First-principles data

According to HSE06+SOC, the junction between InₓAl₁₋ₓAs (x = 0.5) and In₀.₅Ga₀.₅As₀.₅Sb₀.₅, pseudomorphic on InP(001) has a band offset CBM(second layer) − CBM(first layer) of -0.190 eV, a band offset VBM(first layer) − VBM(second layer) of -0.831 eV, a calculated energy gap of the first layer of 1.43 eV and a calculated energy gap of the second layer of 0.409 eV.
At the HSE06+SOC level, the junction between InAs and In₀.₂₅Al₀.₇₅As₀.₁₈₇₅Sb₀.₈₁₂₅, pseudomorphic on In₀.₈₇₅Al₀.₁₂₅As(001) shows a band offset CBM(second layer) − CBM(first layer) of 1.29 eV, a band offset VBM(first layer) − VBM(second layer) of -0.302 eV, a calculated energy gap of the first layer of 0.308 eV and a calculated energy gap of the second layer of 1.30 eV.
At the HSE06+SOC level, In0.5625Ga0.4375As/In0.125Al0.875As0.5Sb0.5 on In0.625Al0.375As(001) shows a band offset CBM(second layer) − CBM(first layer) of 1.04 eV, a band offset VBM(first layer) − VBM(second layer) of 0.00481 eV, a calculated energy gap of the first layer of 0.540 eV and a calculated energy gap of the second layer of 1.58 eV.
At the HSE06+SOC level, In0.3125Ga0.6875As/In0.3125Al0.6875As0.1875P0.8125 on In0.25Al0.75As(001) shows a band offset CBM(second layer) − CBM(first layer) of 0.458 eV, a band offset VBM(first layer) − VBM(second layer) of 0.591 eV, a calculated energy gap of the first layer of 0.801 eV and a calculated energy gap of the second layer of 1.85 eV.
At the HSE06+SOC level, the junction between InₓGa₁₋ₓAs (x = 0.5) and In₀.₆₈₇₅Al₀.₂₅Ga₀.₀₆₂₅P, pseudomorphic on In₀.₂₅Al₀.₇₅As(001) shows a band offset CBM(second layer) − CBM(first layer) of 0.580 eV, a band offset VBM(first layer) − VBM(second layer) of 0.670 eV, a calculated energy gap of the first layer of 0.727 eV and a calculated energy gap of the second layer of 1.98 eV.
According to HSE06+SOC, In0.5625Al0.125Ga0.3125As/In0.25Al0.75As on InP(001) has a band offset CBM(second layer) − CBM(first layer) of 0.721 eV, a band offset VBM(first layer) − VBM(second layer) of 0.261 eV, a calculated energy gap of the first layer of 0.771 eV and a calculated energy gap of the second layer of 1.75 eV.
According to HSE06+SOC, the junction between GaAs₁₋ₓPₓ (x = 0.1875) and InₓAl₁₋ₓP (x = 0.5), pseudomorphic on GaAs(001) has a band offset CBM(second layer) − CBM(first layer) of 0.0448 eV, a band offset VBM(first layer) − VBM(second layer) of 0.695 eV, a calculated energy gap of the first layer of 1.46 eV and a calculated energy gap of the second layer of 2.20 eV.
According to HSE06+SOC, InAs0.9375Sb0.0625/In0.4375Al0.5625As0.875Sb0.125 on GaSb(001) has a band offset CBM(second layer) − CBM(first layer) of 0.669 eV, a band offset VBM(first layer) − VBM(second layer) of 0.0613 eV, a calculated energy gap of the first layer of 0.208 eV and a calculated energy gap of the second layer of 0.938 eV.
At the a dielectric-dependent hybrid+SOC level, the junction between PbTiO₃ and YScO₃, pseudomorphic on SrTiO₃(001) (remark: this method failed a lab check: barrier for electrons) shows a band offset CBM(second layer) − CBM(first layer) of 3.26 eV.
According to HSE06+SOC, the junction between In₀.₇₅Al₀.₁₈₇₅Ga₀.₀₆₂₅As and GaSb, pseudomorphic on In₀.₈₇₅Al₀.₁₂₅As(001) has a band offset CBM(second layer) − CBM(first layer) of 0.731 eV, a band offset VBM(first layer) − VBM(second layer) of -0.727 eV, a calculated energy gap of the first layer of 0.651 eV and a calculated energy gap of the second layer of 0.655 eV.
According to HSE06+SOC, the junction between In₀.₄₃₇₅Ga₀.₅₆₂₅As₀.₉₃₇₅Sb₀.₀₆₂₅ and Al₀.₆₂₅Ga₀.₃₇₅As₀.₅Sb₀.₅, pseudomorphic on InP(001) has a band offset CBM(second layer) − CBM(first layer) of 1.03 eV, a band offset VBM(first layer) − VBM(second layer) of -0.00876 eV, a calculated energy gap of the first layer of 0.539 eV and a calculated energy gap of the second layer of 1.56 eV.
According to HSE06+SOC, the junction between Ge and Si₁₋ₓGeₓ (x = 0.53125), pseudomorphic on Ge(001) has a band offset CBM(second layer) − CBM(first layer) of -0.305 eV, a band offset VBM(first layer) − VBM(second layer) of 0.270 eV, a calculated energy gap of the first layer of 0.716 eV and a calculated energy gap of the second layer of 0.681 eV.